Computed values

[PET-OMAD-S (machine-learned potential)] wurtzite Si0.5Ge0.5: C44 = 40.47 GPa, VRH Poisson's ratio = 0.246, longitudinal sound velocity vl (polycrystalline) = 5.952 km s⁻¹, transverse wave speed cT in a polycrystalline solid = 3.456 km s⁻¹, Debye temperature from elastic constants = 412.6 K
[PBE+D3(BJ)] ordered GaP0.5As0.5(100) (space group Pmn21), 4.0-Å-thick slab: CBM depth below vacuum = 3.56 eV
[GFN1-xTB (tight binding)] GeSi3 (space group P3m1), Sb substituting for Si (site 8 of 9), 1 in 27: computed ε(lowest unoccupied) − ε(highest occupied) = 0.000 eV
[SCAN] HgSeTeZn(11-20) (space group P3m1), 10.8-Å-thick slab (remark: doubtful: it includes the strain energy of another functional's geometry): surface energy γ = 0.20 J/m^2